r2SCAN+SOC predicts that TiV3Rh2Pt2 (Fmmm) (remark: doubtful: it includes the strain energy of another functional's geometry) has an energy relative to the composition-weighted average of V2RhPt and Ti2RhPt in their P4/mmm forms of 18.71 meV/atom.